We ran PET-OMAD-S+D3(BJ) (machine-learned potential) on Au2GeHgS2Te2 (C2) and found that its lowest optical phonon frequency at Γ (imaginary shown as negative) is -41.35 cm^-1.

When Sb4Te3 (R-3m) (-4.5% strain along the [11-20] axis, no transverse cell relaxation) is calculated with MACE-MPA-0 (machine-learned potential), the elastic strain energy is 13.48 meV/atom and the uniaxial tensile stress (negative in compression) is -2.972 GPa.